First-principles data

Task: estimate the r2SCAN+rVV10 with HSE06 band edges result for Cd on S's site in MgCd4S5 (I-4) (site 2c at 0 0.5 0.25, in the growth that favours it most).
Answer: formation energy at the VBM for charge state +2 -0.99 eV

Task: estimate the r2SCAN with HSE06 band edges result for interstitial H in Y4Hf3O12 (P-1) (in the growth that favours it most).
Answer: formation energy at the VBM for charge state +1 -1.94 eV and formation energy at the VBM for charge state -1 5.06 eV

Q: What does r2SCAN with HSE06 band edges give for the point defect Mg_Cu in GaCuSeS (I212121, #24) (in the growth that favours it most)?
A: The formation energy at the VBM for charge state +1 is -0.29 eV, the formation energy at the VBM for charge state 0 is 1.43 eV and the formation energy at the VBM for charge state -1 is 3.69 eV.

Task: estimate the r2SCAN with HSE06 band edges result for Li on Hg's site in Cu2HgIn2S5 (Cm) (in the growth that favours it most).
Answer: formation energy at the VBM for charge state 0 0.18 eV and formation energy at the VBM for charge state -1 0.60 eV